{"formula": "Si4O5N2 in the amorphous state", "case": "one H2 molecule, diffusion bottleneck of a single cell, in an Si7N3O4 ring, centered 2.16 Å from the closest atom of the guest-free glass, closest contact d(H–O) = 2.17 Å", "xc": "r2SCAN+rVV10", "remark": "a learned potential made the glass; the top is approximate, as no saddle converged", "hop length [Å]": 3.4, "greatest start-to-end displacement of an atom of the glass matrix in the activated hop [Å]": 0.3, "ΔE‡ for that one hop from the shallower to the deeper site (coarser settings) [eV]": 0.03, "single-jump E_a from the more stable side (coarser settings) [eV]": 0.66}